DFT results

(111) face of silicon capped with hydrogen atoms, reaction Si3H8(g) + H* → SiH3* + Si2H6(g) (exchange with a surface group; the molecule's Si atom gives one of its own H atoms to the leaving group, and takes the surface's) at a surface Si atom, 1.15 nm² simulation cell by transition-state theory on rev-vdW-DF2//r2SCAN+rVV10 (remark: not checked against measurements; a higher saddle may lie on the way) → log10[k(800 °C)/s⁻¹], starting from the adsorbed state 4.7
otherwise H-covered Si(001)-2×1, reaction SiCl4(g) → SiCl3* + Cl* (dissociative adsorption) at neighbouring atoms of two dimers in one row (bare Ge and bare Ge), 2.36 nm² cell by transition-state theory on HSE06-D3(BJ)//r2SCAN+rVV10 (remark: r2SCAN+rVV10 missed its lab check on barriers; a barrierless path may exist) → log10[k(800 °C)/s⁻¹], starting from the adsorbed state 10.5, log10[k(1000 °C)/s⁻¹], starting from the adsorbed state 10.7
α-cristobalite SiO2(101) terminated by 4.9 non-geminal single silanol groups per nm², reaction O-Si(nPr)Cl2* + H2O + H2O → O-Si(nPr)Cl(OH)* + HCl + H2O (co-reactant's ligand exchange; following O-H* + Si(nPr)Cl3 → O-Si(nPr)Cl2* + HCl; the grafted Si is bonded to one O of the surface), 1.63 nm² simulation cell by transition-state theory on RPBE//r2SCAN+rVV10 (remark: r2SCAN+rVV10 missed its lab check on barriers; a higher saddle may lie on the way; a lower path may exist) → log10[k(100 °C)/s⁻¹], starting from the adsorbed state 0.9, log10[k(200 °C)/s⁻¹], starting from the adsorbed state 3.6, log10[k(300 °C)/s⁻¹], starting from the adsorbed state 5.4, log10[k(400 °C)/s⁻¹], starting from the adsorbed state 6.6